Computed values

With RPBE//rev-vdW-DF2, we obtain for RhCl(CO)₂* → Rh(CO)₂* + Cl* on Rh(111) precovered with 6.0 CH₃/nm² (1.01 nm² surface supercell) (remark: the layer rearranges into a higher form than its reference, and a lower one may exist; the search may have missed a lower arrangement of the layer) a forward activation barrier from the adsorbed reactant of 0.34 eV, a saddle-point energy with respect to the gaseous reactant of -0.65 eV and a ΔEa,app (covered − clean), with gas-phase reference states of 1.07 eV.
Calculations on the reaction Al(C2H5)2(Cp)* → Al(C2H5)(Cp)* + C2H5* on Al-terminated RuAl(100) with RPBE//rev-vdW-DF2 yield a forward activation barrier from the adsorbed reactant of 0.87 eV and a saddle-point energy with respect to the gaseous reactant of 0.67 eV.
With RPBE//rev-vdW-DF2, we obtain for the reaction IrO(MeCp)* → Ir(MeCp)* + O* on Ir(111) a forward activation barrier from the adsorbed reactant of 0.05 eV.
Calculations on the reaction CHCHCHC* → CHCHCC* + H* on Al/Ir-terminated IrAl(110) with optB88-vdW//rev-vdW-DF2 (remark: the same calculation in rev-vdW-DF2 missed its lab check) yield a forward activation barrier from the adsorbed reactant of 1.29 eV.
With optB88-vdW//rev-vdW-DF2, we obtain for the reaction CCHCHCCCHO* → CCHCHCCCO* + H* on Mo(111) (remark: the same calculation in rev-vdW-DF2 missed its lab check) a forward activation barrier from the adsorbed reactant of 0.71 eV.
With optB88-vdW//rev-vdW-DF2, we obtain for surface decomposition of WO₂F₂* to WOF₂* + O* on the Si termination of tetragonal-phase WSi₂(112) (remark: the same calculation in rev-vdW-DF2 missed its lab check) a forward activation barrier from the adsorbed reactant of 1.17 eV and a saddle-point energy with respect to the gaseous reactant of -1.88 eV.
Calculations on the cleavage of chain-like *C6 into *CCCCC and *C on the Si-terminated (101̄2) facet of TaSi₂ (chain-C6: a chain of bare carbon atoms) with rev-vdW-DF2 (remark: this method missed its lab check; the surface itself rearranges) yield a forward activation barrier from the adsorbed reactant of 1.91 eV.
With RPBE//rev-vdW-DF2, we obtain for the reaction CH2N* → HCN* + H* on Si-terminated hexagonal MoSi2(10-11) a forward activation barrier from the adsorbed reactant of 0.85 eV.
Calculations on CH₃CH₂CH₂CH₃(ads) → CH₃CH₂CH₂CH₂(ads) + H(ads) on Si-terminated NbSi₂(101̄2) with optB88-vdW//rev-vdW-DF2 (remark: the same calculation in rev-vdW-DF2 missed its lab check; the surface itself rearranges) yield a forward activation barrier from the adsorbed reactant of 1.29 eV and a saddle-point energy with respect to the gaseous reactant of 0.79 eV.
Calculations on the dissociation of adsorbed CH₃N(C)CHCN(CH)CH₃ into adsorbed CH₃N(C)CHCN(C)CH₃ and H on Co(0001) with optB88-vdW//rev-vdW-DF2 (remark: the same calculation in rev-vdW-DF2 missed its lab check) yield a forward activation barrier from the adsorbed reactant of 0.30 eV.
With optB88-vdW//rev-vdW-DF2, we obtain for the reaction Al(CH3CH(CH2)CH3)(CH2CHCH2)* → Al(CH3CH(CH2)CH3)* + CH2CHCH2* on Al/Co-terminated CoAl(110) (remark: the same calculation in rev-vdW-DF2 missed its lab check) a forward activation barrier from the adsorbed reactant of 0.15 eV.
Calculations on C₂H₂_ad → 2 CH_ad on Ru(0001) with rev-vdW-DF2 (remark: this method missed its lab check) yield a forward activation barrier from the adsorbed reactant of 0.80 eV and a saddle-point energy with respect to the gaseous reactant of -2.42 eV.
With rev-vdW-DF2, we obtain for the reaction WF3* → WF2* + F* on W(110) (remark: this method missed its lab check) a forward activation barrier from the adsorbed reactant of 0.67 eV.
Calculations on Ti(HBr)NBr₃* dissociation into TiNBr₃* and HBr* on the N/Ti-terminated TiN(100) surface with optB88-vdW//rev-vdW-DF2 (remark: the same calculation in rev-vdW-DF2 missed its lab check; freeing the products takes more than this barrier; only an estimate, as no saddle converged; a reactant or product has no intact minimum) yield a forward activation barrier from the adsorbed reactant of 0.16 eV.
With optB88-vdW//rev-vdW-DF2, we obtain for the reaction AlClF2* → AlF2* + Cl* on Al/Ni-terminated NiAl(110) (remark: the same calculation in rev-vdW-DF2 missed its lab check; the saddle has no imaginary mode on a rigid slab) a forward activation barrier from the adsorbed reactant of 0.61 eV and a saddle-point energy with respect to the gaseous reactant of -1.36 eV.
Calculations on the reaction Ta((CH3)3CN)(NH2)* → Ta((CH3)3CN)(NH)* + H* on N-terminated ε-TaN(10-11) with optB88-vdW//rev-vdW-DF2 (remark: the same calculation in rev-vdW-DF2 missed its lab check; the barrier may be too low, as DFT didn't follow the whole path) yield a forward activation barrier from the adsorbed reactant of 1.21 eV.
With optB88-vdW//rev-vdW-DF2, we obtain for the reaction CH3NCNCH2* → CH3NCN* + CH2* on Si-terminated CoSi2(111) (remark: the same calculation in rev-vdW-DF2 missed its lab check) a forward activation barrier from the adsorbed reactant of 1.03 eV.
With optB88-vdW//rev-vdW-DF2, we obtain for the dissociation of adsorbed N₂H₄ into adsorbed NH₂NH and H on Cu(111) (remark: the same calculation in rev-vdW-DF2 missed its lab check) a forward activation barrier from the adsorbed reactant of 1.34 eV and a saddle-point energy with respect to the gaseous reactant of 0.51 eV.
With optB88-vdW//rev-vdW-DF2, we obtain for CHNH(ads) → CNH(ads) + H(ads) on Si-terminated Mo₃Si(110) (remark: the same calculation in rev-vdW-DF2 missed its lab check) a forward activation barrier from the adsorbed reactant of 1.09 eV.
With RPBE//rev-vdW-DF2, we obtain for the reaction RuH(PF₃)* → Ru(PF₃)* + H* on Ru/Si-terminated CsCl-type RuSi(110) a forward activation barrier from the adsorbed reactant of 0.63 eV.
Calculations on the reaction cyclo[CH(SiI2)CHCHCHCH]* → (Cp)* + SiI2* on Co/Si-terminated CoSi(100) with r2SCAN+rVV10//rev-vdW-DF2 (remark: the same calculation in rev-vdW-DF2 missed its lab check; a bond is so stretched that an adsorbate may be little more than its pieces; the barrier may be far too high, as the path may not begin at the reactant's lowest pose; the slab's lower magnetic state isn't used) yield a forward activation barrier from the adsorbed reactant of 1.23 eV.
Calculations on the reaction MoNCl3* → MoNCl2* + Cl* on Mo/N-terminated β-Mo2N(001) with r2SCAN+rVV10//rev-vdW-DF2 (remark: the same calculation in rev-vdW-DF2 missed its lab check; the top lies below the separated reactants or products) yield a forward activation barrier from the adsorbed reactant of 0.19 eV.
Calculations on the reaction Si(CH3)2(N(C(CH3)(NCH3))(CH3))* → Si(CH3)(N(C(CH3)(NCH3))(CH3))* + CH3* on Ni(111) with r2SCAN+rVV10//rev-vdW-DF2 (remark: the same calculation in rev-vdW-DF2 missed its lab check) yield a forward activation barrier from the adsorbed reactant of 0.68 eV.
Calculations on the decomposition of chemisorbed or physisorbed AlH₃I to surface-bound AlH₂I and H on Al/Sc-terminated Al₃Sc(111) with rev-vdW-DF2 (remark: this method missed its lab check; a pose with a barely broken bond is lower; the saddle has no imaginary mode on a rigid slab) yield a forward activation barrier from the adsorbed reactant of 0.01 eV.